Simulation summary

hydrogen-passivated Ge(100)-2×1 surface with one hydrogen atom on each dimer atom, etch step (*Ge)2(*GeH)Ge(OH) + H2O(g) → (*Ge)(*GeH)Ge(OH)2 + *GeH (H2O breaking the Ge-Ge back bond), 1.28 nm² surface cell | r2SCAN+rVV10 | Ge-O distance at the transition state (a bond that the reaction forms): 1.93 Å | Ge-H distance at the transition state (a bond that the reaction forms): 1.81 Å | O-H distance at the transition state (a bond that the reaction breaks): 1.21 Å | Ge-Ge distance at the transition state (a bond that the reaction breaks): 3.43 Å | lower bound on the transition state's imaginary frequency: 777 cm-1